First-principles data

Task: estimate the RPBE ΔSCF on r2SCAN+rVV10 geometries result for a C atom (bonded to H and 2 C; one of 3 alike) of intact adsorbed benzene on clean (0001) surface of ruthenium (coverage = 0.99/nm2) (remark: its lab check passed, but had no case like this).
Answer: BE(C 1s) relative to the Fermi edge with single-line experimental calibration 284.50 eV

Q: What does r2SCAN+rVV10 give for Sc/F co-doped o-HfO2 (nonpolar Pbcn, Sc on 6.25% of cation sites, F on 3.12% of anion sites) (fully relaxed, single Hf30Sc2O62F2 SQS) (remark: not checked against measurements)?
A: The short lattice constant of the pseudocubic cell is 4.900 Å, the median of the three pseudocubic lattice parameters is 5.208 Å and the longest pseudocubic lattice constant is 5.713 Å.

Q: What does r2SCAN+rVV10 give for P42/nmc tetragonal HfO2, Dy on 6.25% of cation sites, compensating O vacancies on 1.56% of O sites (fully relaxed, single Hf30Dy2O63 SQS) (remark: not checked against measurements)?
A: The bulk modulus K (VRH) is 203 GPa and the isotropic aggregate shear modulus, (GV + GR)/2 is 62 GPa.

Task: estimate the HSE06 on r2SCAN geometries result for an In atom (bonded to 7 O; to 6 O without the defect; 3.81 Å from the defect) at an O vacancy holding one H (charge +1; as H on metal; the missing O was bonded to 3 In and 1 Zn; nearest metals Zn at 1.9 Å, In at 2.2 Å, In at 2.4 Å, In at 2.6 Å and In at 3.5 Å) in amorphous 2:1:1 indium-gallium-zinc oxide (remark: such values missed their lab check, which had only other elements; a learned potential made the glass).
Answer: C_Q(¹¹⁵In) -85 MHz

Task: estimate the r2SCAN meta-GGA result for an O atom (bonded to 4 Ga; 3.35 Å from the defect) at an O vacancy holding one H (charge +1; as H on metal; the missing O was bonded to 3 Ga; nearest metals Ga at 1.7 Å, Ga at 2.5 Å, Ga at 2.6 Å, Ga at 3.6 Å and Ga at 3.6 Å) in amorphous Ga2O3 (remark: not checked against measurements; a learned potential made the glass; includes a lasting rearrangement of the glass; without the cell's charged background, about 0.2 eV higher per unit of positive charge; with the core hole its sign may differ).
Answer: initial-state O 1s core-level binding energy shift relative to the O average in the defect-free film 0.04 eV and change in the atom's initial-state O 1s binding energy on introducing the defect -0.05 eV

Task: estimate the r2SCAN+rVV10//rev-vdW-DF2 result for Hf(NH3)F3 adsorbed on HfN(100) exposing both Hf and N atoms (remark: the same calculation in rev-vdW-DF2 missed its lab check; the program warned about an electronic state).
Answer: formation energy w.r.t. Hf(s) + HF(g) + NH3(g) + H2(g) -8.54 eV

Q: What does CCSD(T)//ωB97X-D3(BJ) give for electron-impact ion-pair formation from gas-phase MoO2H giving MoO2⁺ and H⁻ (remark: not checked against measurements; some of this molecule's thresholds have a large triples correction)?
A: The thermodynamic threshold energy at 0 K is 10.80 eV.

Task: estimate the RPBE//PBE0-D3(BJ) result for the gas-phase reaction Al(C2H5)2(CH3) → AlH(C2H5)(CH3) + C2H4 (remark: the same calculation in ωB97M-V missed its lab check).
Answer: ΔHr(T = 298 K) 97.6 kJ/mol

Q: What does r2SCAN-D4//PBE0-D3(BJ) give for the gas-phase reaction Pd(triaz)2 → Pd(triaz) + triaz (triaz: 1,3-diisopropyltriazenido) (remark: not checked against measurements)?
A: The BDE at 298 K is 315.6 kJ/mol.

Task: estimate the r2SCAN meta-GGA result for the Σ83 (735)[11-2] symmetric tilt grain boundary in rock-salt TiN (remark: not checked against measurements).
Answer: grain-boundary energy, γGB 2.541 J/m² and ΔV/A 0.50 Å

Q: What does harmonic transition-state theory on rev-vdW-DF2 give for CH3CH2OH* + Cl* → CH3CH2O* + HCl* on Ni(111) (remark: this method missed its lab check on barriers)?
A: The base-10 logarithm of the per-site forward rate constant in s⁻¹ at 200 °C and unit coverages is -0.1, the base-10 logarithm of the per-site forward rate constant in s⁻¹ at 300 °C and unit coverages is 2.2, the base-10 logarithm of the per-site forward rate constant in s⁻¹ at 400 °C and unit coverages is 3.8 and the log10 of the reverse rate coefficient in s⁻¹ per surface site at 300 °C, for unit coverages of the reacting species is 9.3.

Q: What does PBE0-D3(BJ) give for gaseous GaMe2(nBu)?
A: The total dipole moment is 0.57 D, the HOMO energy level is -6.92 eV, the calculated ε_LUMO − ε_HOMO is 6.63 eV, the vibrational zero-point energy is 506.7 kJ/mol, the standard-state entropy at 298 K is 446 J/(mol K) and the strongest IR band position (harmonic) is 774 cm-1.

Q: What does LAK on r2SCAN geometries give for an In atom (with a share of the trapped electrons; neighbours O at 2.07, 2.11, 2.16 and 2.29 Å; nearest metal Zn at 2.69 Å; 2.02 Å from the defect) at an O vacancy (charge 0; the missing O was bonded to 2 In and 2 Zn; nearest metals Zn at 1.7 Å, In at 1.8 Å, In at 2.0 Å, Zn at 2.4 Å and Zn at 3.1 Å) in amorphous 5:1:6 indium-gallium-zinc oxide (remark: such values missed their lab check, which had only other elements; a learned potential made the glass)?
A: The C_Q(¹¹⁵In) is -208 MHz and the EFG asymmetry parameter η is 0.76.

Q: What does ωB97X-D3(BJ) give for gaseous WCl5(SH)⁻ (doublet, anion of: pentachloro(sulfanyl)tungsten)?
A: The shortest W–Cl bond length (central atom to ligand) is 2.320 Å, the maximum centre-to-ligand W–Cl distance is 2.386 Å, the W–S interatomic distance is 2.334 Å, the smallest angle subtended at tungsten by two bonded chlorine atoms is 86 degrees, the largest ∠Cl–W–Cl is 176 degrees and the smallest angle between W–Cl and W–S bonds at the same W atom is 86 degrees.

Task: estimate the r2SCAN ΔSCF on HSE06 geometries result for a Ga atom (bonded to 5 O at 1.88 to 2.06 Å; 4.1 Å into the amorphous In3GaZn2O8 from the interface) in a stack of amorphous Al2O3 on amorphous In3GaZn2O8 (remark: atoms' shifts narrowly missed their lab check; one small model of the interface).
Answer: gallium 2p binding energy minus its average over the interior of the amorphous In3GaZn2O8 layer -0.11 eV

Task: estimate the r2SCAN+rVV10 result for halite-type Al0.75Sc0.25N with indium replacing 2.08% of the host cations (fully relaxed, single Al35Sc12InN48 SQS).
Answer: Bader charge of Al (average) 2.53 e, Bader charge of Sc (average) 1.90 e, Bader charge of In (average) 1.69 e and Bader charge of N (average) -2.35 e

Task: estimate the HSE06 ΔSCF on r2SCAN geometries result for a vacancy of N in beta-Si3N4 (P63/m) (charge +3, on the N site with 3 Si at 1.73 Å, atom: Si with 3 N at 1.66 Å, 2.4 Å from the defect) (remark: such values missed their lab check; the frozen core may make Si's shifts 10 to 20% too large).
Answer: Si 2p XPS chemical shift relative to the defect-free host 2.25 eV

Task: estimate the r2SCAN+rVV10 result for polar orthorhombic (Pca21) ZrO2 with Ge on 6.25% of the cation sites ((111) film at +1% biaxial strain, one quasi-random Zr30Ge2O64 cell, uniform polarization reversal with the polar and spacer layers swapping roles) (remark: this method missed its lab check; real films switch at far lower fields).
Answer: intrinsic switching field from the maximum slope of the energy path, forward 5.6 MV/cm and intrinsic coercive field for backward switching, from the steepest slope of the energy path 5.6 MV/cm

Q: What does r2SCAN+rVV10 give for one CO molecule in Si42C10O64 model of amorphous silicon oxycarbide containing 9 at.% carbon and no hydrogen (passing through a ring of 7 Si and 7 O at one periodic cell's bottleneck, centred 2.31 Å from the nearest atom of the undisturbed structure, closest contact 2.52 Å between C of the gas and O of the glass) (remark: the glass is a bond-switching model; for the intact gas, which may also react with the glass)?
A: The jump distance is 8.6 Å, the maximum net displacement of a glass atom in the jump over the barrier is 0.1 Å, the saddle-point energy of that single hop relative to its higher-energy endpoint (lower-precision settings) is 0.60 eV and the hopping barrier for that one jump from its deeper minimum, using coarser settings is 0.99 eV.

Task: estimate the ωB97M-V//ωB97X-D3(BJ) result for gaseous PMe2(iPr) (name: isopropyldimethylphosphine).
Answer: energy change on structural relaxation of the cation after vertical ionization -0.70 eV

Q: What does PBEsol on HSE06 geometries give for a substitutional Os impurity at the Ga site in indium gallium zinc oxide (InGaZnO4) (No. 10) (Ga and Zn ordered in rows, charge +3, spin 1, about Cs symmetry, nucleus: O with 1 Os at 1.89 Å and 3 In at 2.30 to 2.39 Å, 1.89 Å from the atom with the most spin)?
A: The a_iso(¹⁷O) is -2.83 MHz, the anisotropic part b of the ¹⁷O hyperfine interaction (A∥ = a_iso + 2b) is 6.87 MHz, the nuclear quadrupole coupling constant of ¹⁷O is -3.23 MHz and the spin density integrated over the atom's Voronoi cell is 0.180 electrons.

Task: estimate the r2SCAN on r2SCAN+rVV10 geometries result for a Pca2_1 HfO2 (101) slab in vacuum (8 cation layers) (polar direction c, strained -1.5% along both in-plane directions, no surface passivation, sides designated by the polarization of the bulk-truncated slab) (remark: not checked against measurements).
Answer: relative energy of the identically strained bulk counterpart (unstrained monoclinic P21/c bulk taken as zero) 88.0 meV per cation

Q: What does ωB97M-V/SMD//B3LYP-D4 give for the first intermediate in the aqueous cleavage of the Si-Si bond of Si(OSiH3)2(SiH3)-SiH3 (a cluster model of silicon under its native oxide) by F⁻ (3 further explicit waters, etchant at 1 mol/L, associative path; at this point: adduct)?
A: The Wiberg bond index of the Si–Si bond to the leaving group is 0.91, the IAO partial charge of the central Si is 1.10 e, the IAO charge q(Si) of the leaving atom is 0.31 e and the Wiberg bond order of the new Si–F bond is 0.36.

Task: estimate the HSE06-D3(BJ)//r2SCAN+rVV10 result for a neutral C atom on Si's site in clean Si(001)-2×1, strained by −3.0% in its plane (in-plane supercell area of 2.22 nm²) (remark: its k-points omit Γ, so the gap may be too wide).
Answer: calculated gap of the thin slab with its surface states (with C in the top atomic layer) 1.02 eV, highest occupied level of the slab (with C in the top atomic layer, relative to vacuum) -5.39 eV, lowest unoccupied level of the slab (with C in the top atomic layer, relative to vacuum) -4.38 eV, calculated gap of the thin slab with its surface states (with C in the second atomic layer) 1.04 eV, highest occupied level of the slab (with C in the second atomic layer, relative to vacuum) -5.46 eV and lowest unoccupied level of the slab (with C in the second atomic layer, relative to vacuum) -4.42 eV

Task: estimate the r2SCAN meta-GGA result for a vacancy of Nb in amorphous Ni60Nb40 (mean over sites) (remark: not checked against measurements; a learned potential made the glass; only 2 sites gave a value; sites were chosen for an easy hop of the host's atom).
Answer: defect formation energy with the Nb chemical potential taken from bulk Nb 2.52 eV

Task: estimate the transition-state theory on ωB97M-V//PBE0-D3(BJ) result for the gas-phase reaction GaH2(vinyl) → GaH3 + C2H2 (remark: not checked against measurements).
Answer: lg(k∞/s⁻¹) at T = 200 °C -9.9, lg(k∞/s⁻¹) at T = 300 °C -5.8 and lg(k∞/s⁻¹) at T = 400 °C -3.0

Task: estimate the optB88-vdW//rev-vdW-DF2 result for the dissociation of adsorbed CH2OH into adsorbed HCHO and H on the Al/Rh-terminated RhAl(110) surface (remark: not checked against measurements).
Answer: reaction energy for separately adsorbed reactants and products -0.36 eV

Q: What does LAK + Boltzmann transport with a constant relaxation time give for Mg3Ir (No. 194) (after r2SCAN structural relaxation) (remark: the same calculation in r2SCAN missed its lab check on Hall coefficients for a constant mean free path)?
A: The weak-field ordinary Hall coefficient at 295 K with the magnetic field along the a axis is 2.04 ×10⁻¹⁰ m³/C, the ordinary Hall coefficient R0 in the low-field limit (T = 295 K, H ∥ c, negative for electrons) is 4.62 ×10⁻¹⁰ m³/C and the ordinary Hall coefficient R0 in the weak-field limit at 295 K, averaged over directions (negative for electron-like carriers) is 2.90 ×10⁻¹⁰ m³/C.

Task: estimate the rev-vdW-DF2 result for the RhSi(011) surface process RhF6* + SiCl3* → RhF5* + SiCl3F* (terminating layer Si, MnP-type crystal, axis order b < a < c) (remark: this method missed its lab check; no saddle, as the path falls straight to the products; further bonds break past the saddle).
Answer: activation energy along the proposed path, from separately adsorbed reactants 0.82 eV

Task: estimate the scalar-relativistic LDA result for a neutral As atom interacting with a neutral Ru atom in vacuum (state: lowest found, energy reference: free atoms) (remark: not checked against measurements).
Answer: potential energy of interaction with the atoms 0.3 Å apart 9055.4 eV, potential energy of interaction with the atoms 0.35 Å apart 6039.3 eV, potential energy of interaction with the atoms 0.4 Å apart 4204.1 eV, potential energy of interaction with the atoms 0.45 Å apart 3044.5 eV, potential energy of interaction with the atoms 0.5 Å apart 2185.1 eV and potential energy of interaction with the atoms 0.6 Å apart 1153.2 eV

Q: What does r2SCAN meta-GGA give for a Zn atom (neighbours O at 1.90, 1.93, 2.10 and 2.19 Å; nearest metal Zn at 2.66 Å; 3.9 Å from the defect) at interstitial H (charge +1; as a hydroxyl; nearest metals Zn at 2.5 Å, In at 2.5 Å, Zn at 2.8 Å, In at 2.8 Å and Zn at 2.8 Å) in amorphous 1:3:6 indium-gallium-zinc oxide (remark: such values missed their lab check; a learned potential made the glass)?
A: The C_Q(⁶⁷Zn) is -32.6 MHz and the EFG asymmetry parameter η is 0.44.

Task: estimate the rev-vdW-DF2 result for Ni(iPr-amd)2 adsorbed on Si-terminated NiSi2(111) (iPr-amd: N,N'-diisopropylacetamidinate).
Answer: ΔZPE_ads 0.04 eV, net charge of the adsorbed species by Bader analysis -1.20 e, work function shift on adsorption at 1 adsorbate per 1.54 nm² -1.35 eV and highest adsorbate normal-mode frequency (harmonic approximation) 3100 cm-1